| Formula | Case | Method | Remark | BE(Ir 4f7/2) relative to E_vac of the surface prior to adsorption (single-line experimental calibration) [eV] |
|---|---|---|---|---|
| hydroxylated α-cristobalite SiO2(101) (single silanols, 4.9 OH/nm²) | Ir atom (in C6H8Ir; bonded to 4 C, and to O of the surface) of the adsorbed product of the step O-H* + Ir(MeCp)(chd) → O-Ir(chd)* + MeCpH (chd = 1,3-cyclohexadiene), adsorption density 0.61 nm⁻² | r²SCAN ΔSCF on r²SCAN+rVV10 geometries | its lab check passed, but had no case like this; its calibration, in a metal, may not carry over; the product may have lower forms; less sure for a transition metal in a compound | 67.24 |